PBEsol on HSE06 geometries gives an O vacancy with added N (charge +5; 5.0 Å into the amorphous Al2O3 from the interface; nearest its centre are N at 0.0 Å, O at 1.2 Å and O at 1.3 Å) in a stack of amorphous Al2O3 on amorphous InGa3Zn2O8 (remark: atoms' shifts narrowly missed their lab check; one small model of the interface; includes a wider rearrangement of the stack; atoms move off their sites) an initial-state Al 2p BE with the defect minus that without it, for one atom 3.4 Å from the defect center of 1.24 eV, a change in O 1s binding energy on introducing the defect (initial-state model, single atom, lower in value of 2 kinds of site 3.6 Å from the defect centre) of 1.16 eV, a defect-induced chemical shift of the oxygen 1s binding energy (initial state, one atom, higher-valued of 2 environments at 3.6 Å from the defect centre) of 2.04 eV and an initial-state Al 2p BE with the defect minus that without it, for one atom 3.6 Å from the defect center of 1.52 eV.